Relaxed structures from a DFT study of Se on Si's site at the 30° Shockley partial in Si (Fd-3m)

They can include metastable forms and reference structures, such as a clean host or a free molecule. Learned potentials proposed many of the starting structures, and made any amorphous part.

The defect in the dipole's cell (SeSi575), relaxed in r2SCAN:
576
Lattice="20.5541 -18.8822 0.9265 19.5229 18.8822 -0.7957 0 0 15.3992" pbc="T T T"
Si 11.991 9.033 -0.316
Si 27.567 9.816 -0.269
Si 25.379 6.668 -0.168
Si 25.36 9.016 -0.183
Si 14.23 9.815 -0.206
Si 14.256 12.185 -0.19
Si 16.549 3.532 -0.08
Si 23.218 3.527 -0.056
Si 16.498 5.889 -0.149
Si 23.168 5.88 -0.118
Si 18.724 6.667 -0.119
Si 18.706 9.024 -0.139
Si 20.93 9.805 -0.135
Si 20.94 12.162 -0.111
Si 23.16 12.947 -0.136
Si 16.5 12.954 -0.123
Si 16.56 15.314 -0.054
Si 23.196 15.303 -0.073
Si 21.012 2.739 -0.034
Si 18.803 16.106 -0.028
Si 12.38 -0.412 0.141
Si 18.91 -0.399 0.09
Si 25.532 -0.405 0.105
Si 14.551 0.389 0.072
Si 21.114 0.385 0.076
Si 27.706 0.406 0.081
Si 19.046 -2.753 0.186
Si 12.422 -2.781 0.265
Si 25.743 -2.751 0.275
Si 28.083 -6.662 0.414
Si 10.288 -6.04 0.431
Si 10.285 -3.731 0.433
Si 30.318 -5.838 0.517
Si 30.323 -3.448 0.47
Si 8.049 -6.733 0.551
Si 5.88 -2.774 0.665
Si 32.594 -2.716 0.821
Si 5.959 -0.393 0.838
Si 3.797 0.409 0.925
Si 39.551 -0.407 1.046
Si 37.357 0.398 1.092
Si 4.068 2.764 1.155
Si 6.335 3.53 1.239
Si 32.802 -0.373 1.25
Si 6.378 5.895 1.318
Si 33.112 3.608 1.425
Si 33.131 5.945 1.472
Si 8.627 6.648 1.52
Si 28.692 6.709 1.609
Si 28.686 9.049 1.628
Si 10.875 9.841 1.584
Si 9.188 -0.627 1.712
Si 10.951 2.694 1.681
Si 30.908 2.863 1.662
Si 13.135 5.881 1.683
Si 15.356 9.032 1.733
Si 13.173 3.517 1.765
Si 26.532 3.548 1.816
Si 19.839 5.88 1.816
Si 26.494 5.898 1.751
Si 15.366 6.67 1.759
Si 22.056 6.664 1.807
Si 22.036 9.016 1.788
Si 17.589 9.809 1.781
Si 24.252 9.797 1.752
Si 24.254 12.146 1.772
Si 17.609 12.168 1.804
Si 19.839 12.952 1.822
Si 17.676 2.744 1.871
Si 24.334 2.743 1.875
Si 19.892 3.526 1.88
Si 19.892 15.309 1.889
Si 22.117 16.105 1.875
Si 15.595 -0.4 2.046
Si 22.226 -0.404 2.017
Si 28.805 -0.384 2.01
Si 11.246 0.367 2.037
Si 17.799 0.391 2.013
Si 24.414 0.39 2.001
Si 17.969 -16.117 2.082
Si 20.195 -15.32 2.067
Si 20.24 -12.963 2.143
Si 20.171 -3.539 2.122
Si 15.724 -2.755 2.131
Si 22.386 -2.755 2.134
Si 15.821 -12.16 2.196
Si 22.47 -12.179 2.164
Si 15.82 -9.811 2.225
Si 22.485 -9.82 2.197
Si 18.035 -9.028 2.19
Si 24.717 -9.041 2.247
Si 18.011 -6.676 2.181
Si 24.704 -6.68 2.23
Si 13.569 -5.909 2.24
Si 20.228 -5.893 2.175
Si 13.526 -3.555 2.192
Si 26.892 -3.53 2.238
Si 11.385 -9.071 2.343
Si 26.935 -5.893 2.312
Si 9.171 -2.887 2.324
Si 29.117 -2.711 2.326
Si 30.876 0.604 2.266
Si 29.2 -9.852 2.407
Si 11.374 -6.732 2.367
Si 31.449 -6.659 2.471
Si 6.942 -5.958 2.494
Si 6.962 -3.62 2.54
Si 33.699 -5.905 2.655
Si 33.747 -3.541 2.724
Si 7.259 0.364 2.691
Si 36.016 -2.774 2.804
Si 2.732 -0.408 2.84
Si 0.546 0.399 2.882
Si 36.295 -0.419 3.012
Si 34.13 0.386 3.082
Si 7.48 2.705 3.147
Si 34.206 2.764 3.293
Si 32.025 6.716 3.417
Si 9.749 3.433 3.537
Si 29.788 3.714 3.548
Si 9.753 5.825 3.479
Si 29.785 6.023 3.543
Si 11.992 9.031 3.536
Si 11.987 6.65 3.581
Si 14.232 9.813 3.647
Si 27.578 9.812 3.579
Si 14.316 2.737 3.733
Si 27.648 2.769 3.736
Si 16.492 5.886 3.703
Si 23.175 5.884 3.733
Si 18.719 6.666 3.732
Si 25.386 6.675 3.684
Si 18.705 9.024 3.711
Si 25.365 9.025 3.668
Si 20.929 9.807 3.716
Si 14.256 12.18 3.665
Si 20.945 12.165 3.738
Si 23.168 12.95 3.713
Si 16.499 12.952 3.732
Si 21.019 2.742 3.817
Si 16.541 3.528 3.774
Si 23.227 3.531 3.795
Si 16.557 15.31 3.801
Si 23.217 15.308 3.773
Si 18.797 16.105 3.827
Si 18.936 -0.396 3.94
Si 25.515 -0.398 3.947
Si 21.133 0.389 3.933
Si 27.69 0.404 3.901
Si 21.285 -16.116 3.983
Si 16.889 -15.314 4.03
Si 23.524 -15.321 4.013
Si 19.052 -2.75 4.037
Si 12.225 -0.429 4.048
Si 14.438 0.387 3.954
Si 16.919 -12.958 4.101
Si 23.578 -12.962 4.091
Si 19.139 -12.172 4.078
Si 19.145 -9.815 4.111
Si 21.369 -9.033 4.119
Si 21.348 -6.677 4.108
Si 16.9 -5.893 4.107
Si 23.573 -5.898 4.14
Si 16.845 -3.541 4.057
Si 23.519 -3.542 4.079
Si 12.415 -2.776 4.123
Si 25.739 -2.746 4.126
Si 25.82 -12.187 4.16
Si 12.507 -9.836 4.239
Si 25.844 -9.819 4.186
Si 14.712 -9.03 4.16
Si 14.691 -6.681 4.154
Si 28.084 -9.039 4.305
Si 28.091 -6.659 4.261
Si 10.244 -5.917 4.288
Si 10.225 -3.556 4.297
Si 30.344 -3.452 4.303
Si 8.044 -6.725 4.402
Si 30.33 -5.84 4.358
Si 5.921 -2.794 4.508
Si 32.635 -2.737 4.645
Si 6.136 -0.432 4.63
Si 3.93 0.391 4.733
Si 30.943 0.607 4.73
Si 39.527 -0.409 4.924
Si 33.006 -0.405 4.976
Si 37.347 0.397 4.974
Si 4.088 2.755 4.995
Si 6.35 3.52 5.073
Si 33.139 3.614 5.238
Si 6.387 5.888 5.16
Si 33.143 5.951 5.314
Si 30.94 2.864 5.371
Si 8.632 6.648 5.366
Si 10.875 9.845 5.434
Si 10.922 2.68 5.547
Si 13.125 5.872 5.538
Si 28.69 6.732 5.499
Si 28.684 9.065 5.499
Si 13.157 3.503 5.621
Si 26.498 5.898 5.604
Si 15.359 6.664 5.613
Si 15.354 9.027 5.586
Si 22.035 9.017 5.638
Si 17.588 9.806 5.633
Si 24.251 9.797 5.603
Si 24.249 12.145 5.628
Si 28.999 -0.353 5.74
Si 17.68 2.746 5.718
Si 24.344 2.746 5.727
Si 19.896 3.529 5.728
Si 26.543 3.546 5.662
Si 19.841 5.883 5.665
Si 22.058 6.665 5.655
Si 17.611 12.165 5.655
Si 19.842 12.952 5.671
Si 19.899 15.309 5.734
Si 22.127 16.107 5.717
Si 17.816 0.394 5.842
Si 17.97 -16.117 5.935
Si 20.193 -15.316 5.921
Si 15.624 -0.4 5.856
Si 22.246 -0.4 5.877
Si 24.444 0.393 5.868
Si 20.241 -12.959 5.995
Si 15.829 -12.154 6.04
Si 22.47 -12.172 6.016
Si 22.488 -9.812 6.047
Si 18.039 -9.024 6.041
Si 18.013 -6.672 6.034
Si 20.23 -5.89 6.027
Si 13.532 -3.557 6.042
Si 20.174 -3.535 5.974
Si 15.729 -2.754 5.974
Si 22.39 -2.753 5.986
Si 11.089 0.348 5.988
Si 15.824 -9.806 6.074
Si 24.722 -9.032 6.098
Si 24.715 -6.668 6.079
Si 13.575 -5.909 6.084
Si 26.918 -3.508 6.08
Si 11.386 -9.067 6.168
Si 11.378 -6.731 6.168
Si 26.949 -5.876 6.157
Si 29.155 -2.688 6.152
Si 29.202 -9.851 6.256
Si 31.447 -6.654 6.323
Si 9.144 -2.876 6.303
Si 6.936 -5.963 6.352
Si 6.944 -3.625 6.421
Si 33.697 -5.903 6.509
Si 33.745 -3.539 6.581
Si 2.787 -0.406 6.645
Si 7.093 0.393 6.646
Si 36.009 -2.769 6.657
Si 0.597 0.399 6.703
Si 36.23 -0.409 6.876
Si 34.05 0.419 6.93
Si 9.142 -0.623 6.96
Si 7.45 2.724 7.019
Si 34.184 2.778 7.134
Si 9.745 5.832 7.334
Si 32.031 6.721 7.259
Si 9.732 3.443 7.394
Si 29.852 3.573 7.364
Si 29.827 5.924 7.373
Si 11.982 6.654 7.433
Si 11.99 9.036 7.387
Si 27.567 9.819 7.435
Si 25.382 6.669 7.533
Si 25.361 9.018 7.518
Si 14.231 9.816 7.499
Si 14.257 12.185 7.517
Si 14.329 2.737 7.58
Si 27.673 2.765 7.578
Si 16.547 3.534 7.622
Si 23.227 3.531 7.643
Si 16.497 5.89 7.553
Si 23.171 5.883 7.582
Si 18.722 6.669 7.582
Si 18.705 9.026 7.563
Si 20.929 9.807 7.567
Si 20.939 12.164 7.592
Si 23.159 12.948 7.567
Si 16.501 12.955 7.58
Si 16.564 15.314 7.647
Si 23.195 15.305 7.629
Si 27.874 0.418 7.694
Si 21.019 2.74 7.665
Si 18.806 16.108 7.672
Si 21.298 -16.116 7.826
Si 12.376 -0.412 7.843
Si 18.916 -0.397 7.794
Si 25.651 -0.389 7.763
Si 14.545 0.39 7.775
Si 21.122 0.386 7.782
Si 16.878 -15.314 7.877
Si 23.536 -15.323 7.854
Si 16.917 -12.957 7.95
Si 23.584 -12.963 7.935
Si 19.138 -12.171 7.928
Si 16.84 -3.536 7.909
Si 23.537 -3.531 7.926
Si 19.048 -2.75 7.888
Si 25.826 -12.191 8.005
Si 19.149 -9.814 7.961
Si 25.846 -9.821 8.033
Si 14.709 -9.031 8.009
Si 21.372 -9.029 7.969
Si 14.683 -6.682 8.006
Si 21.357 -6.672 7.957
Si 16.893 -5.89 7.958
Si 23.583 -5.89 7.988
Si 12.421 -2.78 7.966
Si 25.764 -2.74 7.971
Si 12.495 -9.817 8.087
Si 28.09 -6.655 8.111
Si 10.288 -6.038 8.133
Si 10.284 -3.73 8.134
Si 28.084 -9.037 8.153
Si 30.325 -5.83 8.21
Si 30.334 -3.439 8.154
Si 8.048 -6.731 8.254
Si 5.879 -2.775 8.367
Si 32.614 -2.73 8.496
Si 5.954 -0.393 8.544
Si 3.791 0.409 8.632
Si 39.567 -0.408 8.749
Si 32.9 -0.386 8.811
Si 37.382 0.398 8.788
Si 4.067 2.764 8.856
Si 6.335 3.531 8.94
Si 6.378 5.896 9.019
Si 33.135 3.614 9.097
Si 33.144 5.95 9.158
Si 8.626 6.652 9.22
Si 30.931 2.885 9.313
Si 28.701 6.709 9.308
Si 28.69 9.048 9.332
Si 10.873 9.851 9.286
Si 9.185 -0.626 9.415
Si 10.949 2.694 9.382
Si 13.134 5.882 9.384
Si 26.505 5.892 9.446
Si 15.355 9.034 9.437
Si 13.172 3.518 9.466
Si 26.553 3.539 9.505
Si 19.841 5.881 9.516
Si 15.365 6.671 9.462
Si 22.058 6.664 9.506
Si 22.036 9.016 9.489
Si 17.588 9.811 9.483
Si 24.253 9.797 9.452
Si 24.254 12.146 9.473
Si 17.606 12.171 9.508
Si 19.836 12.954 9.525
Si 17.678 2.744 9.569
Si 24.353 2.745 9.567
Si 19.895 3.526 9.577
Si 19.888 15.311 9.592
Si 22.114 16.107 9.578
Si 15.595 -0.4 9.746
Si 22.284 -0.399 9.698
Si 28.898 -0.361 9.701
Si 11.243 0.367 9.739
Si 17.8 0.391 9.712
Si 24.493 0.393 9.671
Si 31.009 0.617 9.696
Si 17.977 -16.116 9.773
Si 20.199 -15.318 9.764
Si 20.244 -12.961 9.842
Si 20.181 -3.533 9.82
Si 15.724 -2.755 9.831
Si 22.4 -2.752 9.831
Si 15.83 -12.154 9.89
Si 22.473 -12.176 9.863
Si 15.825 -9.806 9.922
Si 22.489 -9.816 9.896
Si 18.04 -9.024 9.889
Si 24.722 -9.035 9.947
Si 18.017 -6.671 9.88
Si 24.713 -6.672 9.929
Si 13.57 -5.908 9.941
Si 20.234 -5.888 9.873
Si 13.526 -3.555 9.892
Si 26.911 -3.516 9.936
Si 11.388 -9.07 10.044
Si 26.945 -5.881 10.01
Si 9.17 -2.887 10.025
Si 29.141 -2.696 10.018
Si 29.2 -9.846 10.108
Si 11.375 -6.731 10.068
Si 31.445 -6.644 10.174
Si 6.942 -5.96 10.198
Si 6.962 -3.62 10.242
Si 33.696 -5.891 10.359
Si 33.745 -3.523 10.423
Si 7.257 0.365 10.393
Si 36.016 -2.765 10.501
Si 2.721 -0.407 10.551
Si 0.531 0.399 10.598
Si 36.287 -0.407 10.698
Si 34.108 0.399 10.718
Si 7.479 2.706 10.848
Si 34.207 2.764 10.972
Si 32.031 6.704 11.108
Si 9.748 3.434 11.237
Si 29.783 3.68 11.215
Si 9.752 5.827 11.179
Si 29.795 6 11.24
Si 11.99 9.035 11.236
Si 11.986 6.653 11.281
Si 14.228 9.82 11.349
Si 27.581 9.805 11.283
Si 14.316 2.737 11.432
Si 27.647 2.762 11.442
Si 16.493 5.885 11.402
Si 23.179 5.88 11.429
Si 18.719 6.666 11.431
Si 25.391 6.669 11.378
Si 18.705 9.023 11.41
Si 25.367 9.019 11.366
Si 20.929 9.807 11.416
Si 14.25 12.19 11.369
Si 20.945 12.164 11.438
Si 23.168 12.95 11.413
Si 16.493 12.958 11.434
Si 21.025 2.741 11.511
Si 16.542 3.527 11.472
Si 23.233 3.527 11.488
Si 16.546 15.318 11.503
Si 23.216 15.308 11.474
Si 18.787 16.108 11.529
Si 18.954 -0.397 11.627
Si 25.561 -0.394 11.644
Si 21.158 0.388 11.612
Si 27.748 0.403 11.614
Si 21.28 -16.115 11.684
Si 16.892 -15.316 11.72
Si 23.521 -15.321 11.714
Si 19.055 -2.751 11.734
Si 12.226 -0.43 11.747
Si 14.438 0.386 11.652
Si 16.92 -12.96 11.797
Si 23.577 -12.961 11.792
Si 19.139 -12.172 11.776
Si 19.146 -9.815 11.81
Si 21.37 -9.032 11.818
Si 21.352 -6.675 11.807
Si 16.901 -5.894 11.805
Si 23.578 -5.895 11.839
Si 16.847 -3.541 11.755
Si 23.531 -3.537 11.779
Si 12.415 -2.777 11.823
Si 25.754 -2.742 11.826
Si 25.819 -12.185 11.86
Si 12.508 -9.844 11.938
Si 25.844 -9.817 11.886
Si 14.712 -9.034 11.858
Si 14.691 -6.684 11.853
Si 28.083 -9.034 12.006
Si 28.088 -6.652 11.965
Si 10.245 -5.919 11.989
Si 10.225 -3.558 11.997
Si 30.326 -3.431 12.016
Si 8.046 -6.73 12.104
Si 30.324 -5.825 12.066
Si 5.92 -2.794 12.209
Si 32.613 -2.718 12.344
Si 6.135 -0.431 12.331
Si 3.928 0.391 12.436
Se 30.891 0.6 12.441
Si 33.05 -0.388 12.65
Si 39.486 -0.406 12.637
Si 37.29 0.4 12.691
Si 4.086 2.756 12.695
Si 6.348 3.52 12.773
Si 33.161 3.592 12.937
Si 6.386 5.889 12.859
Si 33.133 5.938 13.014
Si 30.937 2.943 13.088
Si 8.631 6.648 13.065
Si 10.872 9.847 13.134
Si 10.923 2.68 13.246
Si 13.126 5.871 13.236
Si 28.696 6.704 13.2
Si 28.688 9.045 13.2
Si 13.158 3.503 13.319
Si 26.495 5.892 13.303
Si 15.359 6.663 13.31
Si 15.354 9.027 13.283
Si 22.036 9.014 13.336
Si 17.588 9.806 13.331
Si 24.252 9.794 13.3
Si 24.25 12.143 13.326
Si 17.682 2.745 13.414
Si 24.334 2.742 13.427
Si 19.898 3.526 13.423
Si 26.531 3.54 13.364
Si 19.842 5.881 13.362
Si 22.059 6.662 13.352
Si 17.61 12.166 13.352
Si 19.84 12.952 13.37
Si 19.895 15.31 13.433
Si 22.124 16.107 13.416
Si 15.63 -0.402 13.55
Si 17.825 0.392 13.531
Si 17.955 -16.116 13.636
Si 20.184 -15.319 13.623
Si 22.245 -0.403 13.567
Si 28.821 -0.361 13.614
Si 24.441 0.389 13.554
Si 20.235 -12.962 13.695
Si 15.824 -12.165 13.738
Si 22.465 -12.175 13.716
Si 22.485 -9.816 13.747
Si 18.035 -9.03 13.74
Si 18.011 -6.676 13.733
Si 20.228 -5.893 13.725
Si 13.533 -3.559 13.74
Si 20.173 -3.538 13.672
Si 15.729 -2.756 13.672
Si 22.389 -2.756 13.683
Si 11.092 0.348 13.687
Si 15.819 -9.814 13.774
Si 24.717 -9.035 13.798
Si 24.71 -6.673 13.781
Si 13.574 -5.912 13.782
Si 26.916 -3.509 13.786
Si 11.387 -9.076 13.867
Si 11.378 -6.738 13.868
Si 26.941 -5.88 13.863
Si 29.144 -2.677 13.884
Si 29.2 -9.85 13.955
Si 31.44 -6.651 14.026
Si 9.145 -2.877 14.002
Si 6.937 -5.963 14.051
Si 6.945 -3.625 14.12
Si 33.685 -5.888 14.21
Si 33.724 -3.515 14.291
Si 2.778 -0.405 14.344
Si 7.098 0.394 14.343
Si 35.991 -2.764 14.363
Si 0.584 0.399 14.402
Si 36.142 -0.399 14.602
Si 9.146 -0.624 14.656
Si 33.93 0.433 14.712
Si 7.451 2.724 14.717
Si 34.169 2.787 14.862
Si 9.746 5.832 15.032
Si 32.022 6.702 14.964
Si 9.734 3.443 15.093
Si 29.83 3.517 15.102
Si 29.821 5.888 15.083
Si 11.984 6.652 15.131
Si 14.33 2.736 15.277
Si 27.629 2.752 15.292
Si 21.291 -16.116 15.527
Si 16.871 -15.317 15.585
Si 23.531 -15.324 15.554
Si 23.581 -12.965 15.635
Si 19.132 -12.175 15.629
Si 16.838 -3.54 15.607
Si 23.522 -3.543 15.628
Si 16.909 -12.96 15.653
Si 25.823 -12.194 15.704
Si 19.143 -9.819 15.661
Si 25.843 -9.825 15.733
Si 14.703 -9.041 15.709
Si 21.367 -9.035 15.669
Si 14.679 -6.689 15.706
Si 21.349 -6.679 15.657
Si 16.89 -5.895 15.657
Si 23.573 -5.899 15.689
Si 12.49 -9.831 15.788
Si 28.082 -9.042 15.854
